Simulation summary

## bare wz-ZnO(10-10), reaction ZnCl2* + en(g) → ZnCl2(en)* (en = ethylenediamine) at a top Zn atom (originally bonded to 3 O), 1.34 nm² cell
r2SCAN+rVV10 results
remark: not checked against measurements; a state may be metastable
reaction energy of the ligand's uptake: -2.10 eV

## low-density amorphous InGaZnO4 (5.53 g/cm³) with one O atom replaced by N, at an O site originally bonded to Zn at 1.82 Å, Ga at 1.90 Å, In at 2.21 Å, In at 2.49 Å
DD-PBE0 results
remark: a learned potential made the glass; not checked against measurements, and a related check on crystals missed; a single hole may be bound too weakly; one site in one model
effective correlation energy U: 0.75 eV

## Re(0001) with its terrace covered by 3.8 Cl per nm², etch step *ReCl + *Cl → ReCl2(g) (the Re is an adatom, and takes Cl from the terrace), 1.05 nm² cell
RPBE//r2SCAN+rVV10 results
remark: not checked against measurements; a higher saddle may lie on the way; the open-shell product is less sure
overall barrier (largest rise from any state to a later one, desorption included): 4.53 eV

## non-crystalline In-Ga oxide of metal composition In:Ga = 1:2, O vacancy (charge +1; the missing O was bonded to 2 In and 1 Ga; nearest metals Ga at 1.9 Å, In at 2.1 Å, In at 2.4 Å, Ga at 3.0 Å and Ga at 3.4 Å)
hybrid DFT (HSE06) results
remark: not checked against measurements; a learned potential made the glass
energy relative to the mean of the two neighbouring charge states (positive if this form is never stable): 0.44 eV

## elementary step CH3C(CH)N* + * → CH2C(CH)N* + H* on Mo(111)
r2SCAN+rVV10//rev-vdW-DF2 results
remark: the same calculation in rev-vdW-DF2 missed its lab check
activation barrier from the adsorbed reactant: 0.99 eV

## single Al adatom at a close-packed step of Cu(100)
transition-state theory on RPBE with r2SCAN+rVV10's prefactor results
remark: the same calculation in r2SCAN+rVV10 missed its lab check on barriers; the prefactor is assumed, and may be tenfold off
rate per path of descending the step by exchange (25 °C): 7.8e+07 s⁻¹
rate per path of descending the step by exchange (100 °C): 7.6e+08 s⁻¹
rate per path of descending the step by exchange (250 °C): 1e+10 s⁻¹
rate per path of descending the step by exchange (400 °C): 4.3e+10 s⁻¹

## SrAg2Si2 (I4/mmm), r2SCAN structure
LAK + Boltzmann transport with a constant mean free path results
remark: not checked against measurements
transverse orbital magnetoresistance Δρ/ρ (averaged over three axes, with field times mean free path at 100 T nm): 0.41 %
transverse orbital magnetoresistance Δρ/ρ (averaged over three axes, with field times mean free path at 1000 T nm): 19 %
longitudinal orbital magnetoresistance Δρ/ρ (averaged over three axes, with field times mean free path at 100 T nm): 0.24 %
longitudinal orbital magnetoresistance Δρ/ρ (averaged over three axes, with field times mean free path at 1000 T nm): 12 %

## gaseous hfac, name: the neutral radical of the hexafluoroacetylacetonato ligand
r2SCAN-D4//ωB97X-D3(BJ) results
remark: not checked against measurements; the ion is at best metastable
adiabatic ionization energy (the cation is rearranged): 10.07 eV

## (Sc,Ta)-codoped HfO2 in the non-polar Pbcn phase, with Sc on 3.12% and Ta on 3.12% of cation sites, stress-free, one quasi-random Hf30ScTaO64 cell
DFT (LDA) results
remark: not checked against measurements
shortest edge of the pseudocubic cell: 4.873 Å
middle edge of the pseudocubic cell: 5.145 Å
longest edge of the pseudocubic cell: 5.645 Å

## low-cristobalite SiO2(101) carrying 4.9 single silanol (≡Si–OH) sites per nm², etch step (*O)2Si(OH)2 + H2O(g) + NH3(g) → (*O)Si(OH)3 + *OH + NH3(g) (H2O breaking the Si-O back bond, with NH3 as the proton's relay; once the site has reacted with 1 H2O), 1.63 nm² cell
r2SCAN+rVV10 results
remark: not checked against measurements; a better way to the gas may need less
desorption energy of the gaseous product: 0.77 eV

## amorphous Al2O3 with 7.2 OH per nm², reaction [C2H5O]* + Mo(NtBu)2(NMe2)2 → NMe2* + [C2H5O]Mo(NtBu)2(NMe2) (Mo(NtBu)2(NMe2)2 = bis(tert-butylimido)bis(dimethylamido)molybdenum) at a full inhibitor layer of ethanol (bound by EtOH + OH* → C2H5O* + H2O; 5.4 per nm²), 1.11 nm² cell, gas at 10 Pa
transition-state theory on r2SCAN+rVV10 results
remark: not checked against measurements; crowded by its periodic images; from a constrained structure, not a true saddle; one patch of a glass that a learned potential made; the constraint may raise the top; the products lie above the transition state; the slab has a lower form; with estimated vibrations
Arrhenius activation energy of the reaction from the adsorbed state (250 °C): 1.84 eV
log10 of the prefactor of the reaction from the adsorbed state in s⁻¹ (250 °C): 10.2
log10 of the rate constant of the reaction from the adsorbed state in s⁻¹ (250 °C): -7.5

## amorphous HfO2 surface with an OH density of 6.7 nm⁻², PH3 adsorbed, 1.19 nm² cell, gas at 10 Pa
transition-state theory on HSE06-D3(BJ)//r2SCAN+rVV10 results
remark: not checked against measurements; one patch of a glass that a learned potential made
log10 of the equilibrium fractional coverage by the intact molecule, ignoring reactions (250 °C): -4.7

## the reaction Sc(Me-amd)* → Sc(CH3NC(CH3)NCH2)* + H* on Sc/Si-terminated ScSi(010) (axes c < a < b), Me-amd: N,N'-dimethylacetamidinate
harmonic transition-state theory on r2SCAN+rVV10//rev-vdW-DF2 results
remark: the same calculation in rev-vdW-DF2 missed its lab check on barriers; the barrier may be too low, as DFT didn't follow the whole path
log10 of the backward rate constant in s⁻¹ (300 °C, per site at unit coverages): 4.4

## the transition state of the gas-phase ligand exchange BF3 + BCl3 → BClF2 + BCl2F, singlet path, step 2 of 2
ωB97X-D3(BJ) results
magnitude of the imaginary frequency: 231 cm-1
total Hirshfeld charge on the first reactant's atoms: -0.06 e

## TaP (I41md), free-standing 0.65 nm diameter [110] nanowire, 10 atoms per repeat, as Ta5P5
RPBE on rescaled r2SCAN geometries results
remark: partly reconstructed from the ideal cut
density of states at the Fermi level: 0.521 states/(eV atom)

## the Σ67 (337)[1-10] symmetric tilt grain boundary in fcc Al
DFT (r2SCAN) results
remark: a lower structure may exist
shortest Al-Al distance: 2.62 Å

## a shorted capacitor of tetragonal (P4mm) KNbO3 (001) between Ag(001) electrodes, 17 cation planes thick, ending in NbO2, fcc Ag strained to fit the film, abrupt single-domain model, polarity named as it started, planes counted from the interface that the polarization points away from
r2SCAN+rVV10 results
remark: not checked against measurements; the film lost most of its polarization as it relaxed
mean cation Bader charge in cation plane 1: 2.68 e
mean cation Bader charge in cation plane 2: 0.83 e
mean cation Bader charge in cation plane 3: 2.80 e
mean cation Bader charge in cation plane 4: 0.83 e
mean cation Bader charge in cation plane 5: 2.82 e
mean cation Bader charge in cation plane 6: 0.83 e

## Sn ad-cluster of 4 atoms on Ti(0001), lowest flat-lying form
DFT (PBEsol) results
remark: the program warned about an electronic state; the slab's magnetism may be an artefact
shortest Sn-Sn distance within the cluster: 2.95 Å
shortest distance to a surface Ti atom: 2.70 Å
net Hirshfeld spin moment on the cluster: 0.0 μB
adhesion energy against the free cluster frozen in this shape (positive if bound): 11.20 eV

## otherwise H-terminated Si(001)-(2×1) with nonrebonded SB steps, reaction Br* + H* → HBr(g) (recombinative desorption) at two neighbouring atoms of a step's edge (Si-Br and Ge-H), 4.73 nm² cell
r2SCAN+rVV10 results
remark: a state with two lone dangling bonds may have a lower, spin-polarized form; its electronic state is in doubt
zero-point correction to the reaction energy (to the separated products): -0.08 eV

## WSi2 (I4/mmm), C11b structure, in compression along [001], other stresses relaxed
DFT (r2SCAN) results
remark: past the first instability in r2SCAN
stiffness of the softest long-wavelength acoustic wave (at 18% compressive strain): 16.2 GPa
stiffness of the softest long-wavelength acoustic wave (at 20% compressive strain): -59.6 GPa
stiffness of the softest long-wavelength acoustic wave (at 30% compressive strain): -331.9 GPa

## gaseous SiBr2I⁻, singlet, anion of: dibromoiodosilyl radical
ωB97X-D3(BJ) results
zero-point energy: 0.080 eV

## Rh(111): Rh(CH3C(O)CHC(CH2)O)(CO)2* -> Rh(CO)2* + CH3C(O)CHC(CH2)O*
RPBE//rev-vdW-DF2 results
remark: DFT didn't follow the whole path
activation barrier from the adsorbed reactant: 0.90 eV

## clean Cu2O(111) surface, ordered monolayer of the phosphonic acid C7H9O3P (R-PO(OH)2 → RPO3H* + H*, R = benzyl, H* on a surface anion)
rev-vdW-DF2 results
remark: not checked against measurements; a non-stoichiometric surface may be more stable; a small difference, which magnifies errors; at one density or more, not every molecule is bonded to the surface; at one density or more, protons moved, so the layer isn't quite the equation's product; at one density or more, includes a rearrangement of the surface
reaction energy per added molecule (on going from 3.23 to 4.84 per nm², negative if favourable): -1.4 eV

## monoclinic Ga2O3, nitrogen incorporated on the oxygen sublattice (N_O), on the O site with 3 Ga neighbours at a mean 1.87 Å, net spin 1 μB at charge 0 and 0 μB at charge -1, in a metastable form at charge -1
DD-r2SCAN results
remark: such values missed their lab check
vertical emission energy if radiative (electron capture at charge 0): 0.53 eV
vertical photoionization energy (electron release from charge -1): 2.84 eV

## interstitial O at the metastable form of the coincidence interface of Al-terminated θ-CuAl2(001) with Ta-terminated WC-type TaN(0001), one solute atom per 1.08 nm², matched at 3:15 surface cells, rotated by 15°, TaN strained by 0.1% and -3.7%
RPBE results
remark: the same calculation in r2SCAN missed its lab check; an idealized interface, with no sites tried inside the TaN; the clean interface may be only metastable; the conductor would break within itself first; the fracture surfaces are metastable
Rice-Wang change in the work of separation per solute atom (negative if embrittling) (solute on the CuAl2 fracture surface): -0.22 eV

## CCCCC* → CCC* + C2* on Al/Ir-terminated IrAl(110)
rev-vdW-DF2 results
remark: not checked against measurements
reaction energy (each species adsorbed separately): -0.06 eV

## amorphous Si3N4 with 4.3 NH2 and 4.3 NH per nm², bis(ethylbenzene)molybdenum adsorbed on a full inhibitor layer of butanal (bound by butanal → C4H8O*; 0.9 per nm²), 1.16 nm² cell
HSE06-D3(BJ)//r2SCAN+rVV10 results
remark: not checked against measurements; crowded by its periodic images; one patch of a glass that a learned potential made; the slab has a lower form
molecular adsorption energy (negative if bound): -1.27 eV

## a shorted capacitor of tetragonal (P4mm) PbTiO3 (001) between Pt(001) electrodes, 17 cation planes thick, ending in PbO, fcc Pt strained to fit the film, abrupt single-domain model, with Sr in place of all the outermost cations at its top interface
PBEsol on r2SCAN+rVV10 geometries results
remark: not checked against measurements
energy difference between the polarities (polarized up minus down): 0.36 J/m²

## non-crystalline In-Zn oxide of metal composition In:Zn = 1:2, O atom (neighbours Zn at 1.96 Å (which has 4 O), Zn at 2.01 Å (4 O), In at 2.09 Å (4 O), In at 2.35 Å (5 O); 2.66 Å from the defect) at an O vacancy (charge +1; the missing O was bonded to 2 In and 2 Zn; nearest metals In at 2.0 Å, Zn at 2.1 Å, In at 2.2 Å, Zn at 2.9 Å and Zn at 3.5 Å)
HSE06 on r2SCAN geometries results
remark: a learned potential made the glass; it may ionize in a larger cell; this form is never the stable one in HSE06
net s spin on the atom (in its PAW sphere): 0.006 electrons
net p spin on the atom (in its PAW sphere): 0.036 electrons

## amorphous oxide with a metal composition of In:Ga:Zn = 4:1:1, Ga atom (bonded to 5 O at 1.93 to 1.99 Å), defect-free, quenched sample 1
LAK on r2SCAN geometries results
remark: such values missed their lab check; a learned potential made the glass
quadrupole coupling C_Q of ⁷¹Ga: 16.9 MHz

## the gas-phase reaction GaEtCl2 → GaCl2 + Et
CCSD(T)//PBE0-D3(BJ) results
remark: not checked against measurements
bond dissociation enthalpy at 298 K: 304.8 kJ/mol

## unimolecular decomposition of GeF3Br(g) to GeF2Br(g) and F(g)
PBE0-D3(BJ)//ωB97X-D3(BJ) results
remark: not checked against measurements
bond dissociation energy at 0 K: 4.98 eV